According to r2SCAN, the (101) orthorhombic AgSCN surface has a surface energy σ of 0.10 J/m².

According to r2SCAN, the (100) HgGaAlSiAs4 surface [I-4] has a surface energy σ of 0.63 J/m².

At the r2SCAN level, the (100) surface of CsZr2Ti3NbO13 [P-1] shows a surface energy σ of 0.13 J/m².

According to r2SCAN, the (411) Dy12Pb4B3C surface [Im-3m] has a surface energy σ of 1.36 J/m².

According to r2SCAN, the (221) MgFeH3 surface [Pm-3m] has a surface energy σ of 1.04 J/m².

At the r2SCAN level, the (11-21) WCrSi4 surface [P6422] (non-spin-polarized) shows a surface energy σ of 2.13 J/m².

At the r2SCAN+rVV10 level, the (010) Ir4Ge5Te3 surface [P1] shows a surface energy σ of 1.33 J/m².

According to r2SCAN+rVV10, the (120) surface of Ag3AsSe4 [Pmn21] (remark: perhaps lowered by a distortion) has a surface energy σ of 0.33 J/m².

At the r2SCAN level, the (11-22) PmCu2BS4 surface [P3121] shows a surface energy σ of 0.61 J/m².

At the r2SCAN level, the (0001) Sc3Zr2N4 surface [R-3m] shows a surface energy σ of 1.51 J/m².

According to r2SCAN, the (11-20) surface of RuAs [P63/mmc] (remark: perhaps lowered by a distortion) has a surface energy σ of 1.01 J/m².

According to r2SCAN, the (100) surface of TiO2 [Pbcn] has a surface energy σ of 0.97 J/m². In experiments on TiO2 (rutile, P42/mnm), the mean surface energy is 2.2 J/m² (surface enthalpy).

According to r2SCAN, the (102) surface of MnCoB2 [Pmc21] has a surface energy σ of 1.97 J/m².

At the r2SCAN level, the (102) surface of RuOs2Al2Ge3 [P-4n2] (remark: perhaps lowered by a distortion) shows a surface energy σ of 2.10 J/m².

According to r2SCAN, the (310) TlAuTe surface [Pbca] has a surface energy σ of 0.15 J/m².

At the r2SCAN level, the (210) surface of KBiF4 [Pnma] shows a surface energy σ of 0.39 J/m².